Computed values

C in Fd-3m, Fe on C's site by DD-RSH-CAM => minimum Fe–C interatomic distance in charge state +1 1.75 Å, Δr(Fe) from the lattice site, q = +1 0.04 Å, minimum Fe–C interatomic distance in charge state 0 1.72 Å, Δr(Fe) from the lattice site, q = 0 0.02 Å, minimum Fe–C interatomic distance in charge state -1 1.74 Å, Δr(Fe) from the lattice site, q = -1 0.10 Å